First-principles data

We ran DFT-PBEsol on Zn₂Cd₃SeTe₄ (P1) and found that its harmonic mean of the directional hole effective masses is 0.154 m0.

We ran r2SCAN+rVV10 on Ti substituting for V in VTa4NbC6 (P3m1) (1 in 4) and found that its density of electronic states g(E) within roughly 0.4 eV on either side of the Fermi level is 0.326 states/eV per atom.

When Ba₂PtAs₂ (C2/m) is calculated with vdW-DF3-opt1 (remark: doubtful: it includes the strain energy of another functional's geometry), the enthalpy of formation is -1.03 eV/atom.

When Pb substituting for Ge (site 1 of 3) in La2Cu3GaGe4 (P-4m2) (1 in 16) is calculated with r2SCAN+SOC, the substitution energy is 0.91 eV.

We ran DD-r2SCANH on P_{S} (site 1 of 6) in HfZrTiS₆ (P3m1) (1/24 substitution) (remark: doubtful) and found that its calculated largest spacing between adjacent energy levels near the Fermi level is 0.671 eV, its total magnetic moment per cell is 0.000 Bohr magnetons and its max. atomic spin moment ms is 0.000 Bohr magnetons.

We ran DFT (r2SCAN) on a neutral O interstitial in PdSn2 (Fm-3m) (24-atom cell) and found that its largest displacement of a host atom is 0.192 angstrom.

We ran DFT (LDA) on CaScSe₂(112̄0) (R3̄m) (slab thickness = 7.9 Å) and found that its workfunction is 3.07 eV.

When neutral Ti_{Pd} in TiPtPd (Pnma) (24-atom simulation cell) is calculated with DFT (r2SCAN), the mean radial shift ⟨Δr⟩ of the defect's first neighbours (negative if inward) is 0.008 angstrom and the largest displacement of a host atom is 0.242 angstrom.

When LaY₂Ga₆ (R3̄m) is calculated with SCAN, the density of electronic states g(E) within roughly 0.4 eV on either side of the Fermi level is 0.426 states/eV per atom.

When a slab model of the (101) surface of V₆Ga₂C (slab thickness of about 9 Å, indexed in the ordered cell, V atoms nearest the surface replaced with W) is calculated with GAM, the workfunction is 4.13 eV.

We ran DFT-PBEsol on delta-Al₃Ni₂(112̄0) (slab thickness = 4.0 Å) and found that its density of electronic states g(E) within roughly 0.2 eV on either side of the Fermi level is 0.718 states/eV per atom.

When La₂AgAs₂S (C2/m) is calculated with BEEF-vdW (remark: doubtful: it includes the strain energy of another functional's geometry), the enthalpy of formation is -1.26 eV/atom.

When CdSbO₂Cl(110) (P2₁/m) (slab thickness = 6.6 Å) is calculated with DFT (r2SCAN), the specific surface energy is 0.42 J/m^2.

We ran DFT (LDA) on Ag_{Au} in Ti₄AuC₂As (P6̄m2) (1/4 substitution) (remark: doubtful: it includes the strain energy of another functional's geometry) and found that its substitution energy is 0.75 eV.

When Mo₃VS₆Se₂ (Cm) is calculated with rVV10, the density of electronic states g(E) within roughly 0.4 eV on either side of the Fermi level is 0.382 states/eV per atom.

We ran hybrid DFT (HSE06) on Ti₄Ga₅Sn(110) (P4/m) (slab thickness = 17.9 Å) and found that its calculated bandgap is 0.00 eV.